Simulation summary

CoAl (space group No. 166), (10-10) surface plane, 3.9-Å-thick slab
functional: SevenNet-0 (machine-learned potential)
surface energy σ: 1.90 J/m2

ordered Cs0.5K1.5S3 (space group No. 8)
functional: PBEsol
ρ_calc: 2.656 g/cc
mean NN distance: 2.536 angstrom
a-axis length: 10.01 angstrom
b: 7.365 angstrom
c-axis length: 7.506 angstrom
cell angle beta (conventional cell): 91.31 degrees